Calculated properties

* tetragonal MgAl2GeN4 in I-42m, No. 121: the Bethe-Salpeter equation (on r²SCAN's bands) S1 exciton binding energy (BSE) 0.188 eV, lowest bright exciton oscillator strength for optimally polarised light 1.5 per nm³, total oscillator strength density of the lowest-lying bright exciton 1.00 per nm³, splitting between the lowest singlet and the first non-dark singlet 0.000 meV, energy separation from S1 to the first bright excitonic state 0.000 meV
* monoclinic NaBiO2 in C2/c, No. 15: the Bethe-Salpeter equation for an X-ray absorption spectrum (on r²SCAN's bands) BSE-calculated cross-section σ at the first peak of the oxygen K-edge NEXAFS spectrum 1.97 Mb
* tetragonal SrAgTeF in P4/nmm, No. 129: perturbation theory (r²SCAN) electronic dielectric constant supplied to AMSET 5.7
* Sc5SbSe4 in Immm: G₀W₀@r²SCAN inelastic lifetime τ of 2 eV electrons in the G0W0 approximation 1.8 fs, hot-electron inelastic mean free path at 2 eV calculated with G0W0 0.39 nm, hot-electron inelastic mean free path at 5 eV calculated with G0W0 0.4 nm, quasihole lifetime at 2 eV from one-shot GW 9.1 fs, hole λ_inel (2 eV, G₀W₀) 3.6 nm
* triclinic Ge4SeS3 in P-1, No. 2: r²SCAN+D4 E_f -0.3 eV per atom
* hexagonal Ba3Zn2Ga4 in P-6m2, No. 187: r²SCAN+rVV10 rigidity modulus 19 GPa, E 50 GPa
* tetragonal Ba3Ta2O8 in I4_1/a, No. 88: DFT (r2SCAN) a-axis lattice thermal conductivity at 300 K (r2SCAN, phonon BTE) 1.47 W m⁻¹ K⁻¹, b-axis κl at T = 300 K obtained by solving the BTE with the r²SCAN functional 1.47 W m⁻¹ K⁻¹, κph ∥ c (300 K, BTE, r2SCAN) 1.32 W m⁻¹ K⁻¹, κ-weighted median phonon MFP (r2SCAN, BTE, 300 K) 20.8 nm, κL (avg., isotopically pure, 300 K, r2SCAN-BTE) 1.42 W m⁻¹ K⁻¹, four-phonon contribution to the total scattering rate of heat-carrying phonons at 300 K (BTE, r2SCAN) 5.6 %
* rhombohedral TiMo4 in R-3m, No. 166: DFT (r2SCAN) phonon-limited resistivity at 300 K along the most conductive direction (r2SCAN, with any spin-orbit correction) 6.72 micro-ohm cm
* hexagonal HgWN2 in P6_3/mmc, No. 194: DFT (r2SCAN) E_f 0.1 eV per atom
* LiCdGaS3 in Cm: hybrid DFT (HSE06) average volume per atom 22 Å^3/atom
* monoclinic Ni8Ir3 in C2/m, No. 12: DFT (r2SCAN) average volume per atom 12 Å^3/atom
* rhombohedral CaSb3O6 in R-3, No. 148: DFT (r2SCAN) E_f -1.6 eV per atom
* cubic La6FeSn2 in Fm-3m, No. 225: DFT (r2SCAN) average volume per atom 31 Å^3/atom
* trigonal SrAs2O6 in P-31m, No. 162: r²SCAN+rVV10 density 4.99 g cm⁻³, energy relative to the most stable decomposition products -97 meV atom⁻¹, cohesive energy per atom 4.79 eV per atom
* ottemannite tin sesquisulfide in Pnma, No. 62: G₀W₀@r²SCAN G0W0 Fermi surface complexity factor for electrons 7.2, G₀W₀ conduction-band effective mass in the light-mass direction 0.34 mₑ, electron effective mass m* from one-shot GW along the axis of largest mass 3.35 mₑ, assured n-type complexity factor calculated with G0W0 5.7, assured electron DOS mass mde from one-shot GW 1.52 mₑ
* trigonal BaMn2Bi2 in P-3m1, No. 164: DFT (r2SCAN) average volume per atom 32 Å^3/atom